We ran LAK with a full core hole on r2SCAN geometries on an O atom (of a hydroxyl; neighbours Zn at 1.89 Å (which has 4 O), Zn at 1.94 Å (4 O), Zn at 2.05 Å (4 O); H at 1.060 Å; 1.06 Å from the defect) at interstitial H (charge +1; as a hydroxyl; nearest metals Zn at 2.4 Å, Zn at 2.4 Å, Zn at 2.5 Å, Zn at 2.6 Å and In at 2.6 Å) in amorphous In-Zn oxide (In:Zn = 1:2) (1 eV broadening, energy scale calibrated to ZnO's measured peak) (remark: such values missed their lab check; a learned potential made the glass) and found that its onset of the O K-edge absorption (where the cross-section reaches 0.25 Mb) is 533.41 eV, its centroid of the O K-edge absorption (over 528 to 548 eV) is 539.95 eV, its peak energy of the O K-edge absorption (1st of 3 peaks) is 538.0 eV, its peak energy of the O K-edge absorption (2nd of 3 peaks) is 540.1 eV and its peak energy of the O K-edge absorption (3rd of 3 peaks) is 546.7 eV.

We ran r2SCAN molecular dynamics on one impact of a neutral 50 eV Ar atom on α-cristobalite SiO2 (101) with 4.9 Q3 silanols/nm², after 2.5 HF/nm² was added (0 K slab, normal-incidence trajectory whose line lies 1.30 Å from O 1.1 Å under the top and 0.26 Å from Si 2.1 Å under the top) (remark: one trajectory, not a mean) and found that its greatest depth of the Ar (below the host's highest atom, negative above it) is 1.08 Å, its closest approach of the projectile to any F atom is 3.03 Å, its closest approach of the projectile to any H atom is 2.21 Å, its closest approach of the projectile to any O atom is 1.67 Å, its closest approach of the projectile to any Si atom is 1.42 Å and its greatest recoil energy of any of the slab's Si atoms is 10.92 eV.

We ran r2SCAN molecular dynamics on the recoil ejection of Cl from the surface of aminated monoclinic HfO2(001), with 3.8 bridging NH2 and 3.8 bridging OH per nm², then modified (added HCl: 5.7 per nm²) (kick along the outward normal to the Cl atom, which has no covalent bonds to the surface and lies 0.08 Å below the highest atom, 1.06 nm² cell at 0 K, one trajectory after a recoil of 1.248 eV, the departing fragment being the kicked atoms with any ligands that hung on them, less any that have broken away) (remark: may be off, as the trajectory didn't conserve energy well) and found that its kinetic energy of the departing fragment along the normal (at 221.8 fs) is 0.22 eV.

When P42/nmc tetragonal HfO2 containing 3.12% aluminum and 3.12% phosphorus on the metal sites (σ = 0, single SQS configuration, Hf30AlPO64) is calculated with r²SCAN (remark: the same calculation in r2SCAN+rVV10 missed its lab check; a more distorted form of the stress-free polar phase is lower; the tetragonal cell is distorted, and is tetragonal only on average), the energy relative to the polar Pca21 phase is -18.5 meV per formula unit.

When O vacancy decorated with 2 H atoms near the amorphous HfO2/amorphous InGa3Zn2O8 interface (0.7 Å from interface 1 on the amorphous InGa3Zn2O8 side) is calculated with HSE (remark: one site in one model; the passivant doesn't stay bonded at the defect; this method missed its lab check), the isotropic Ga-69 hyperfine coupling of the atom with the most spin (charge state +3) is 1605.5 MHz.

When the breaking of the silicon–silicon bond in SiH2(OH)-SiH3 (a molecular model of silicon) by the F⁻ anion with the NH4⁺ cation in water (1 M pre-complexed etchant, +3 explicit H2O, associative route) is calculated with PBE0-D3(BJ)/SMD//B3LYP-D4 (remark: this method missed its lab check), the Gibbs energy of the reactant complex relative to the separated reactants (25 °C) is 13.7 kJ/mol, the Gibbs energy of the first transition state relative to the separated reactants (Si-F forms, 25 °C) is 45.0 kJ/mol, the Gibbs energy of the first intermediate relative to the separated reactants (adduct, 25 °C) is 31.0 kJ/mol, the Gibbs energy of the second transition state relative to the separated reactants (Si-Si breaks, 25 °C) is 59.7 kJ/mol, the Gibbs energy of the second intermediate relative to the separated reactants (with the bond broken and a new group on the center, 25 °C) is 45.9 kJ/mol and the Gibbs energy of the product complex relative to the separated reactants (25 °C) is -65.4 kJ/mol.

We ran optB88-vdW//rev-vdW-DF2 on CNH2* → CNH* + H* on the Al-terminated NiAl(100) surface (remark: the same calculation in rev-vdW-DF2 missed its lab check) and found that its activation barrier from the adsorbed reactant is 0.89 eV.

We ran LC-ωPBE-D3(BJ)/SMD//B3LYP-D4 on the splitting of the Ti–N bond of Ti(OH)3-NHTi(OH)3 (a molecular model of the oxidised surface of titanium nitride) on reaction with HBr in water (1 M pre-complexed etchant, +3 explicit H2O, new metal-ligand bond forms first) (remark: this method missed its lab check; includes the metal's uptake of water; the metal may hold too few waters; forms with a further bridge, which can be much lower, were left out) and found that its Gibbs energy of the reactant complex relative to the separated reactants (25 °C) is -56.6 kJ/mol, its Gibbs energy of the first transition state relative to the separated reactants (Ti-Br forms, 25 °C) is -36.2 kJ/mol, its Gibbs energy of the intermediate relative to the separated reactants (with the bond whole and a new group other than water on the metal, 25 °C) is -48.6 kJ/mol and its Gibbs energy of the product complex relative to the separated reactants (25 °C) is -105.4 kJ/mol.